Calculated properties

PBEsol predicts that LaInSe₂ (R3̄m) has a reciprocal of the direction-averaged inverse hole effective mass of 0.268 m0, a Voigt–Reuss–Hill shear modulus of 19.69 GPa, a Hill-averaged Young's modulus of 50.46 GPa, an elastic stiffness constant C11 of 63.74 GPa and an elastic stiffness constant C12 of 20.59 GPa. MS1 gives MgBePb₂P₄ (I4̄) a reciprocal of the direction-averaged inverse hole effective mass of 0.193 m0. PBEsol gives Ba₂PbSnSe₃S (Pm) (remark: doubtful) a reciprocal of the direction-averaged inverse hole effective mass of 0.386 m0. PBEsol gives KSrBiI6 (P312) (remark: doubtful) a reciprocal of the direction-averaged inverse hole effective mass of 2.171 m0.